DFT results

Formula & System & Theory & Remark & Energy referenced to the polar Pca21 structure [meV per formula unit] \\
\hline
Hf0.75Zr0.25O2, tetragonal, S.G. P42/nmc, 3.12% of cation sites occupied by Ge & stress-free, one quasi-random Hf23Zr8GeO64 cell & PBEsol & the same calculation in r2SCAN+rVV10 missed its lab check & 33.0 \\
HfO2 in the tetragonal P42/nmc phase with 3.12% strontium and 6.25% tantalum substitution on the cation sublattice & stress-free, one quasi-random Hf29Ta2SrO64 cell & r2SCAN & the same calculation in r2SCAN+rVV10 missed its lab check; the tetragonal cell is distorted, and is tetragonal only on average & 48.7 \\
Pr-substituted m-phase ZrO2 (P21/c) with a Pr cation fraction of 12.5% and a compensating O-vacancy fraction of 3.12% & stress-free, one quasi-random Zr28Pr4O62 cell & HSE06 on r2SCAN+rVV10 geometries & not checked against measurements; the polar phase is strongly distorted & -22.4 \\
tetragonal (P42/nmc) Hf0.25Zr0.75O2 with Mg on 6.25% of the cation sites and compensating vacancies on 3.12% of the O sites & stress-free, one quasi-random Zr23Hf7Mg2O62 cell & LDA & the same calculation in r2SCAN+rVV10 missed its lab check & -20.2 \\
m-HfO2 (space group P21/c) with substitutional Al at 3.12% of cation sites and H at 1.56% of anion sites & stress-free, one quasi-random Hf31AlO63H cell & r2SCAN+rVV10 & not checked against measurements & -38.0 \\
Hf0.5Zr0.5O2 in the tetragonal P42/nmc phase with 3.12% germanium and 3.12% cerium substitution on the cation sublattice & stress-free, one quasi-random Hf15Zr15GeCeO64 cell & r2SCAN & the same calculation in r2SCAN+rVV10 missed its lab check & 17.0 \\
antipolar orthorhombic (Pbca) Hf0.5Zr0.5O2 with Se on 3.12% of the anion sites & stress-free, one quasi-random Hf16Zr16O62Se2 cell & PBEsol & not checked against measurements & -17.3 \\
monoclinic P21/c Hf0.5Zr0.5O2 with 6.25% Si substitution on the cation sublattice and 1.56% uncompensated vacancies on the O sublattice & stress-free, one quasi-random Hf15Zr15Si2O63 cell & HSE06 on r2SCAN+rVV10 geometries & not checked against measurements & -61.0 \\
Hf0.5Zr0.5O2 in the tetragonal P42/nmc phase with 6.25% magnesium and 12.5% niobium substitution on the cation sublattice & stress-free, one quasi-random Hf13Zr13Nb4Mg2O64 cell & HSE06 on r2SCAN+rVV10 geometries & the same calculation in r2SCAN+rVV10 missed its lab check; the tetragonal cell is distorted, and is tetragonal only on average & 31.8 \\
Sr:Hf0.75Zr0.25O2 in the antipolar Pbca phase, 6.25 cation% Sr, with compensating V_O on 3.12% of O sites & stress-free, one quasi-random Hf23Zr7Sr2O62 cell & r2SCAN+rVV10 & not checked against measurements & -27.8 \\
ZrO2 in the tetragonal P42/nmc phase with 3.12% magnesium and 3.12% tungsten substitution on the cation sublattice & stress-free, one quasi-random Zr30MgWO64 cell & PBEsol & the same calculation in r2SCAN+rVV10 missed its lab check & 17.3 \\
monoclinic (P21/c) Hf0.5Zr0.5O2 with Y on 3.12% of the cation sites and P on 3.12% of the cation sites & stress-free, one quasi-random Hf15Zr15YPO64 cell & LDA & not checked against measurements & -28.8 \\
m-phase Hf0.25Zr0.75O2 (P21/c) with a silicon content of 6.25% of all cations & stress-free, one quasi-random Zr23Hf7Si2O64 cell & LDA & not checked against measurements; a more distorted form of the stress-free polar phase is lower & -29.6 \\
HfO2 in the monoclinic P21/c phase, anion-doped with S on 1.56% of anion sites & stress-free, Hf32O63S cell & PBEsol & not checked against measurements & -60.8 \\
Hf0.5Zr0.5O2 + 12.5 at.% La + 6.25 at.% Mo (cation basis), orthorhombic Pbca, antipolar & stress-free, one quasi-random Hf13Zr13La4Mo2O64 cell & PBEsol & not checked against measurements & 6.2 \\
(Sc, V) co-doped monoclinic ZrO2 (P21/c) with 3.12% Sc and 3.12% V on the cation sites & stress-free, one quasi-random Zr30ScVO64 cell & PBEsol & not checked against measurements & -48.8 \\